Sb$_{2}$Te$_{3}$, Sb PKA, tetradymite, 140-atom cell, T = 0 K, lattice relaxed with r2SCAN+rVV10, knock-on atom with 6 Te neighbours, launched along [-1 0.13 0.87 0.07], 18° from pointing straight at a bonded neighbour, 0.9 Å miss distance from the Te atom 2.8 Å ahead, one MD trajectory, recoil energy 32.6 eV | r²SCAN molecular dynamics | t(E$_{pot}$,max): 178.4 fs | displacement of the primary knock-on atom from its lattice site at maximum potential energy: 3.29 Å | minimum Sb–Sb distance reached in the cell: 2.35 Å | Sb–Te distance of closest approach in the simulation cell: 1.86 Å | minimum Te–Te distance reached in the cell: 1.92 Å
cubic AlAs [F$\bar{4}$3m], As PKA, PKA coordinated by 4 Al, 144-atom supercell, 0 K, recoil direction [0.32 -0.48 1], 26° from the direction to a bonded neighbor, impact parameter 1.1 Å with the Al atom 2.2 Å ahead, single trajectory, PKA energy 18.8 eV | r²SCAN molecular dynamics | t(E$_{pot}$,max): 168.4 fs | displacement of the primary knock-on atom from its lattice site at maximum potential energy: 4.05 Å | minimum Al–Al distance reached in the cell: 2.40 Å | Al–As distance of closest approach in the simulation cell: 1.83 Å | minimum As–As distance reached in the cell: 2.14 Å
BN, B PKA, hexagonal BN structure, atom with 3 N neighbours, 192 atoms at 0 K, lattice from r2SCAN+rVV10, recoil direction [1 -0.49 -0.51 -0.02] (31° from a bond), passing 0.1 Å from the B atom 2.5 Å along the path, one run with a 67.5 eV recoil | r²SCAN molecular dynamics | t(E$_{pot}$,max): 24.7 fs | displacement of the primary knock-on atom from its lattice site at maximum potential energy: 1.86 Å | minimum B–B distance reached in the cell: 1.12 Å | B–N distance of closest approach in the simulation cell: 0.87 Å | minimum N–N distance reached in the cell: 1.26 Å
AlF3, recoiling F atom, α-AlF3 structure, bonded to 2 Al, 176-atom cell at 0 K, kicked about 3° off [10-10], 49° from pointing at a bonded neighbour, on a line that passes 0.3 Å from the F atom 5.0 Å ahead, one trajectory after a recoil of 29.7 eV | r²SCAN molecular dynamics | t(E$_{pot}$,max): 62.1 fs | displacement of the primary knock-on atom from its lattice site at maximum potential energy: 3.22 Å | minimum Al–Al distance reached in the cell: 3.06 Å | Al–F distance of closest approach in the simulation cell: 1.36 Å | minimum F–F distance reached in the cell: 1.33 Å